Within r2SCAN+U+rVV10, V3SCl7 (space group Cm, no. 8) is found to have a mean V Bader volume of 9.4 Å^3, a mean S Bader volume of 26.2 Å^3 and a mean Cl Bader volume of 26.6 Å^3.